{"formula": "the gas-phase reaction Al(iPr-fmd)3 → Al(iPr-fmd)2 + iPr-fmd", "case": "iPr-fmd: N,N'-diisopropylformamidinato", "xc": "PBE0-D3(BJ)", "interatomic distance from aluminum to the nitrogen atom of the leaving ligand in the reactant [angstrom]": 2.011, "sum of Wiberg-Mayer bond orders to the leaving ligand": 0.87, "Bader fragment charge of the leaving ligand before dissociation [e]": -0.84, "electronic bond dissociation energy without fragment relaxation [kJ/mol]": 504}